Gd<sub>2</sub>MoO<sub>6</sub> in C2/c, #15
functional: r2SCAN+U+rVV10
shear modulus μ: 57 GPa
Young's modulus E: 148 GPa

Na3GaS3 in P21/c
functional: DFT (r2SCAN)
shear modulus μ: 11 GPa
Young's modulus E: 30 GPa

Bi<sub>3</sub>FeO<sub>7</sub> in P2<sub>1</sub>, #4
functional: r2SCAN+U
shear modulus μ: 51 GPa
Young's modulus E: 130 GPa

LiAgGeF6 in P-31c
functional: DFT (r2SCAN)
shear modulus μ: 15 GPa
Young's modulus E: 41 GPa

SrRhF<sub>6</sub> in P-1, #2
functional: DFT (r2SCAN)
shear modulus μ: 28 GPa
Young's modulus E: 71 GPa

Ir3Sn7 in Im-3m
functional: DFT (r2SCAN)
shear modulus μ: 73 GPa
Young's modulus E: 185 GPa

Sr<sub>4</sub>CoSbO<sub>8</sub> in Cmmm, #65
functional: r2SCAN+U+rVV10
shear modulus μ: 67 GPa
Young's modulus E: 170 GPa

ZnGa<sub>4</sub>Sb<sub>4</sub>Te in R3m, #160
functional: r2SCAN+rVV10
shear modulus μ: 33 GPa
Young's modulus E: 82 GPa

C14 HfFe2 in P63/mmc
functional: DFT (r2SCAN)
shear modulus μ: 92 GPa
Young's modulus E: 229 GPa

TiV<sub>2</sub>O<sub>4</sub> in Cmmm, #65
functional: r2SCAN+rVV10
shear modulus μ: 85 GPa
Young's modulus E: 212 GPa

Sr<sub>2</sub>Rh<sub>2</sub>Al in C2/c, #15
functional: DFT (r2SCAN)
shear modulus μ: 27 GPa
Young's modulus E: 72 GPa

PdIn<sub>2</sub> in Fm-3m, #225
functional: DFT (r2SCAN)
shear modulus μ: 27 GPa
Young's modulus E: 73 GPa